| Formula | Space group | System | Theory | Remark | Result |
|---|---|---|---|---|---|
| α-quartz SiO2 | #154 | C atom occupying a Si lattice site paired with a C atom occupying an O lattice site, charge -1, spin 1/2, about C1 symmetry, nucleus: O with 2 Si at 1.58 to 1.65 Å, 2.66 Å from the atom with the most spin | r2SCAN on HSE06 geometries | this charge is never the stable one | e²qQ/h for ¹⁷O -5.63 MHz; Voronoi spin population of the atom 0.017 electrons |
| hexagonal GaN | - | F interstitial paired with an O atom occupying a N lattice site, charge 0, atom: F with 5 Ga at 1.89 to 2.42 Å, 1 O at 2.22 Å and 4 N at 2.38 to 2.45 Å, part of the defect | r2SCAN | - | net Bader charge on F in the ground state -0.83 e |
| amorphous Al2O3 film surface with an areal OH density of 7.2/nm² | - | MoCl5 adsorbed on a full inhibitor layer of pyrrole (bound by pyrrole + OH* → C4H4N* + H2O; 2.7 per nm²), less one molecule per cell,, 1.11 nm² cell | optB88-vdW//r2SCAN+rVV10 | not checked against measurements; one patch of a glass that a learned potential made; the slab has a lower form | molecular ΔE_ads (negative for binding) -1.77 eV |
| free pair of neutral oxygen and lead atoms | - | lowest electronic state found, relative to the separate atoms | scalar-relativistic r2SCAN | not checked against measurements | interaction energy ΔE_int at 0.5 Å 1041.6 eV; interaction energy ΔE_int at 0.6 Å 582.1 eV; interaction energy ΔE_int at 0.7 Å 339.1 eV; interaction energy ΔE_int at 0.8 Å 204.5 eV |
| reaction Ru(Me-amd)2(CO)* → Ru(Me-amd)(CO)* + Me-amd* on Ru(10-11) | - | Me-amd: N,N'-dimethylacetamidinate | rev-vdW-DF2 | this method missed its lab check | ETS − EIS, with the adsorbed reactant as initial state 0.61 eV |
| c-Si | - | H interstitial paired with a monovacancy, net spin 0 μB at charge +1 and 1 μB at charge 0 | DD-r2SCAN | the carrier changes its orbital on the way; from an extrapolated curve; such barriers missed their lab check, and real ones can be far lower | classical electron capture barrier at charge +1 from the configuration coordinate diagram 1.42 eV |
| the gas-phase reaction CoH(PF3)4 → Co(PF3)4 + H | - | - | a collision-limit estimate on r2SCAN-D4//PBE0-D3(BJ) with Lindemann falloff | not checked against measurements | upper bound on the rate constant as log10(k/s⁻¹), 300 °C, 100 Pa N2 -9.5 |
| gaseous CH3C(CH2)NC(CH3)NC(CH3)CH3 | - | 10 Pa in 100 Pa of N2 | unimolecular rate theory on r2SCAN-D4//PBE0-D3(BJ) | the same calculation in ωB97M-V missed its lab check on main-group rates; faster routes may be missing | log10 of an upper bound on the summed rates of all one-step unimolecular decomposition channels in s⁻¹ at 100 °C -21.3; log10 of an upper bound on the summed rates of all one-step unimolecular decomposition channels in s⁻¹ at 200 °C -12.7; log10 of an upper bound on the summed rates of all one-step unimolecular decomposition channels in s⁻¹ at 300 °C -7.1; log10 of an upper bound on the summed rates of all one-step unimolecular decomposition channels in s⁻¹ at 400 °C -3.1; temperature at which the upper bound on the total single-step unimolecular decomposition rate constant reaches 0.01 s⁻¹ 435 °C |
| vacancy of N in free-standing monolayer ZrNCl (β) | - | - | r2SCAN+rVV10 + SOC | such values missed their lab check | (+2/+1) thermodynamic transition level above the valence band edge 0.30 eV; (+2/+1) thermodynamic transition level below the conduction band edge 1.89 eV; ε(+2/+1) − E_vac -6.64 eV |
| an isolated pair of neutral Ga and Se atoms | - | lowest electronic state found, relative to the separate atoms | scalar-relativistic PBE0 | not checked against measurements | interaction energy ΔE_int at 0.25 Å 10683.0 eV; interaction energy ΔE_int at 0.3 Å 7000.4 eV; interaction energy ΔE_int at 0.35 Å 4624.4 eV; interaction energy ΔE_int at 0.4 Å 3196.5 eV; interaction energy ΔE_int at 0.45 Å 2296.7 eV; interaction energy ΔE_int at 0.5 Å 1672.2 eV |
| layered hexagonal (held flat) AlN with In on 16.7% of the cation sites, with the dopants filling whole columns along c | - | stress-free, Al40In8N48 cell | LDA | not checked against measurements | a lattice parameter 3.338 Å; cell parameter c 4.302 Å |
| free pair of neutral barium and tantalum atoms | - | lowest electronic state found, relative to the separate atoms | scalar-relativistic ωB97M-V | not checked against measurements | interaction energy ΔE_int at 0.4 Å 8600.7 eV; interaction energy ΔE_int at 0.45 Å 5941.8 eV; interaction energy ΔE_int at 0.5 Å 4249.9 eV; interaction energy ΔE_int at 0.6 Å 2329.4 eV; interaction energy ΔE_int at 0.7 Å 1335.1 eV; interaction energy ΔE_int at 0.8 Å 793.4 eV |
| [In(C3H4N2)(H2O)5]³⁺ complex in water | - | octahedral, singlet, ligand bound by 1 ring N, protonated at ring N; ligand, in any protonation state: imidazole | ωB97M-V/SMD//B3LYP-D4 with 12 explicit outer waters | - | intrinsic atomic orbital charge summed over the explicit outer waters 0.87 e |
| reaction N2H4* + O* → NH2NH* + OH* on the Mo(111) surface | - | - | RPBE//rev-vdW-DF2 | not checked against measurements | reaction energy relative to isolated adsorbed species, without coadsorbate interactions -0.66 eV |
| clean Rh(111) | - | surface Rh atom (bonded to 9 Rh, and to O of the adsorbate; 0.1 Å above the adsorbate-free surface's top heavy atom; one of 2 alike) beside the adsorbed product of the step MoO2Cl2 → MoO2Cl* + Cl*, coverage 1.01 per nm² | PBEsol ΔSCF on r2SCAN+rVV10 geometries | its lab check passed, but had no case like this; the product may have lower forms | BE(Rh 3d5/2) relative to the Fermi edge with single-line experimental calibration 307.06 eV; EB(Rh 3d5/2) − EB(substrate Rh 3d5/2) -0.16 eV |
| gaseous Te(iPr) | - | name: isopropyltellurium | PBE0-D3(BJ)//ωB97X-D3(BJ) | not checked against measurements; a structure keeps a stray imaginary mode | vertical IP 8.06 eV; adiabatic ionization potential 8.04 eV; EA_v 1.66 eV; adiabatic EA 1.70 eV |
| hexagonal BaZrSe3 | #194 | r2SCAN structure | r2SCAN + Boltzmann transport with a constant relaxation time | this method missed its lab check on Hall coefficients for a constant mean free path; without dispersion, so weakly bound layers or chains may lie too far apart; its Fermi surface is small, so slight doping could change this greatly; it has a gap, or nearly one, in some functional, so may be no metal; the mean Hall coefficient's sign depends on the scattering that is assumed; may not be converged | normal Hall coefficient at 295 K (low field along a, negative for n-type conduction) -1630 ×10⁻¹⁰ m³/C; ordinary Hall resistivity per unit field ρH/B at 295 K for weak B along c (negative for electron-like conduction) -1720 ×10⁻¹⁰ m³/C; 295 K ordinary Hall coeff. (low field, avg. over directions, − for electrons, + for holes) -1660 ×10⁻¹⁰ m³/C |
| gas-phase addition reaction of MoOCl4 with BCl3 giving Mo(BCl2O)Cl5 | - | - | CCSD(T)//ωB97X-D3(BJ) | not checked against measurements | ΔrH(298 K) 47.9 kJ/mol |
| orthorhombic TaRh2 | #62 | r2SCAN structure, axes b < a < c | r2SCAN + SOC | - | a-axis ρ₀λ figure of merit in the constant-mean-free-path approximation 33.2 ×10⁻¹⁶ Ω m²; ρλ along the b axis at constant λ 26.6 ×10⁻¹⁶ Ω m²; (ρ₀λ)_c, constant mean free path 20.9 ×10⁻¹⁶ Ω m²; constant-mean-free-path ρλ (harmonic mean over the three principal axes) 26.0 ×10⁻¹⁶ Ω m² |
| gaseous Co(CO)4⁻ | - | singlet, anion of: tetracarbonylcobalt | ωB97X-D3(BJ) | - | ZPE 0.901 eV |
| perovskite SrTiO3 with 1 C for Ti in 4 formula units | - | stress-free, space group P1, pseudocubic axes a ≤ b ≤ c | PBEsol | not checked against measurements; the cell is polar, so this may be a frozen ferroelectric's response; omits the quantum motion that keeps real SrTiO3 non-polar; includes local shifts around the defects | ionic polarization calculated from formal charges 55.4 μC cm⁻² |
| gaseous RuF3 | - | name: ruthenium trifluoride | ωB97M-V//ωB97X-D3(BJ) | not checked against measurements | vertical IP 11.12 eV; EA_v 2.54 eV; adiabatic EA 2.99 eV; vertical photodetachment energy of the anion 4.02 eV |
| single molybdenum adatom on suspended monolayer GaSe without defects | - | - | HSE06+rVV10 on r2SCAN+rVV10 geometries | not checked against measurements; the top is a crossing of two electronic states; a trap on the path costs more to leave; assumes that the spin changes freely | activation energy for penetration of the sheet from the site where it lands 0.31 eV |
| fluorine interstitial (F_i) in amorphous Ga-Zn oxide with Ga:Zn = 2:1 | - | at a site where it rests at charge -1 as a fluoride ion, with F bonded to Zn at 2.04 Å, Zn at 2.09 Å, Zn at 2.27 Å, Zn at 2.39 Å, Fermi level at the conduction band minimum, against ½F2 | HSE06 | a learned potential made the glass; not checked against measurements; one site in one model | formation energy at charge -1 -3.76 eV |